Calculations on an extra Y atom in amorphous In2O3 (Fermi level at mid-gap) with r2SCAN meta-GGA (remark: not checked against measurements; a learned potential made the glass) yield a ground-state charge state of 3 e. Calculations on a C atom (in C13H17HfO; bonded to 3 C and Hf; one of 2 alike) of reacted Hf(MeCp)2Me(OMe) (split into C13H17HfO (on O) and CH3 (on Cu)) on bare Cu2O(111) (coverage 0.81 per nm²) with r2SCAN ΔSCF on r2SCAN+rVV10 geometries (remark: its lab check passed, but had no case like this; another termination may be more stable; the surface is metastable, as it has a lower form; includes a rearrangement of the slab; other products may be lower; less sure, as electrons probably drifted into a level that the hole pulls down) yield an EB(C 1s) (adsorbate-free surface E_vac = 0, calibrated to one experimental line) of 290.07 eV.